Task: estimate the LAK ΔSCF on r2SCAN geometries result for a metal with a share of the trapped electrons at an O vacancy holding one H (charge -1; with two electrons trapped on metals) in amorphous In-Ga oxide (In:Ga = 1:2) (remark: not checked against measurements; a learned potential made the glass; some sites aren't minima in HSE06; some sites include a lasting rearrangement of the glass; most sites are probably less stable than at charge +1).
Answer: Ga 2p XPS BE shift variability between sites where the probed atom is Ga (1 SD, n = 17) 0.26 eV

Q: What does r2SCAN ΔSCF give for the metal atom (of those within 4 Å) whose 1s level changes most at an O vacancy (charge +2) in amorphous In-Ga-Zn oxide (In:Ga:Zn = 1:2:1) (remark: not checked against measurements; a learned potential made the glass; some sites aren't minima in HSE06; some sites include a lasting rearrangement of the glass)?
A: The Ga 2p XPS BE shift variability between sites where the probed atom is Ga (1 SD, n = 16) is 0.31 eV and the In 3d XPS BE shift variability between sites where the probed atom is In (1 SD, n = 6) is 0.49 eV.